{"compound": "calcite BLuO3", "system": "(0001)-plane biaxial strain: -2%", "method": "CHGNet 0.3.0 (machine-learned potential)", "strain energy [meV per atom]": 6.599, "average in-plane normal stress (+ tensile, − compressive) [GPa]": -4.483}
{"compound": "triclinic As3O14PSi2", "space_group": "P1, #1", "system": "(001)-plane biaxial strain: +2%", "method": "PET-OMAD-S (machine-learned potential)", "strain energy [meV per atom]": 7.362, "average in-plane normal stress (+ tensile, − compressive) [GPa]": 5.494}
{"compound": "Ta2VC3", "space_group": "Immm", "system": "-2.4% biaxial strain in the (100) plane", "method": "PET-MAD-S 1.6 (machine-learned potential)", "strain energy [meV per atom]": 20.57, "average in-plane normal stress (+ tensile, − compressive) [GPa]": -13.79}
{"compound": "Ba2SrZr2SnO9", "space_group": "P3m1", "system": "-1% biaxial strain in the (0001) plane", "method": "rigid-ion Morse (force field)", "strain energy [meV per atom]": 2.757, "average in-plane normal stress (+ tensile, − compressive) [GPa]": -3.120}
{"compound": "tetragonal ordered Hf0.5Zr0.5O2", "space_group": "I4_1/a, #88", "system": "biaxially strained by +3% in the (001) plane, cell otherwise fixed", "method": "DFT (PBE)", "strain energy [meV per atom]": 33.01, "average in-plane normal stress (+ tensile, − compressive) [GPa]": 14.79}
{"compound": "Mg4I5Br3", "system": "sheet, +1.5% biaxial strain in its plane", "method": "PET-OMAD-S (machine-learned potential)", "strain energy [meV per atom]": 2.436, "avg. in-plane σ2D (tension > 0) [N/m]": 0.542}
{"compound": "Pb2ZrTiO6", "space_group": "I4/m", "system": "+2.4% biaxial strain in the (001) plane, other dimensions held", "method": "DFT (PBEsol)", "strain energy [meV per atom]": 16.58, "average in-plane normal stress (+ tensile, − compressive) [GPa]": 8.219}
{"compound": "tetragonal Al6CoRhRu4", "space_group": "P4mm, #99", "system": "(001)-plane biaxial strain: +2.25%", "method": "DFT (PBEsol)", "strain energy [meV per atom]": 14.76, "average in-plane normal stress (+ tensile, − compressive) [GPa]": 7.953}
{"compound": "monoclinic ordered KTa0.5Nb0.5O3", "space_group": "Pm, #6", "system": "(001)-plane biaxial strain: -1.5%", "method": "PET-MAD-S 1.6+D3(BJ) (machine-learned potential)", "strain energy [meV per atom]": 4.553, "average in-plane normal stress (+ tensile, − compressive) [GPa]": -4.077}
{"compound": "orthorhombic As4In6NP", "space_group": "Pmm2, #25", "system": "(001)-plane biaxial strain: +2.4%", "method": "DFT (PBE)", "strain energy [meV per atom]": 6.831, "average in-plane normal stress (+ tensile, − compressive) [GPa]": 1.669}
{"compound": "W2MoSi6", "space_group": "C222", "system": "+2.4% biaxial strain in the (100) plane, other dimensions held", "method": "DFT (r2SCAN)", "strain energy [meV per atom]": 26.52, "average in-plane normal stress (+ tensile, − compressive) [GPa]": 12.50}
{"compound": "orthorhombic Co7Fe", "space_group": "Fmmm, #69", "system": "(010)-plane biaxial strain: -2%", "method": "MACE-MPA-0 (machine-learned potential)", "strain energy [meV per atom]": 6.264, "average in-plane normal stress (+ tensile, − compressive) [GPa]": -5.066}
{"compound": "cubic ordered BaZr0.5Ti0.5O3", "space_group": "Fm-3m, #225", "system": "biaxially strained by +4.5% in the (001) plane, cell otherwise fixed", "method": "rigid-ion Morse (force field)", "strain energy [meV per atom]": 55.97, "average in-plane normal stress (+ tensile, − compressive) [GPa]": 12.68}
{"compound": "high quartz (O2Si)", "system": "biaxially strained by +1.5% in the (0001) plane, cell otherwise fixed", "method": "Tersoff (force field)", "strain energy [meV per atom]": 4.594, "average in-plane normal stress (+ tensile, − compressive) [GPa]": 3.361}
{"compound": "BaSrTi2O6", "space_group": "R3m", "system": "-2% biaxial strain in the (0001) plane", "method": "rigid-ion Morse (force field)", "remark": "doubtful", "strain energy [meV per atom]": 12.35, "average in-plane normal stress (+ tensile, − compressive) [GPa]": -8.251}
{"compound": "tetragonal O3SnSr", "space_group": "P4/mbm, #127", "system": "(001)-plane biaxial strain: -0.75%", "method": "rigid-ion Morse (force field)", "strain energy [meV per atom]": 1.254, "average in-plane normal stress (+ tensile, − compressive) [GPa]": -2.091}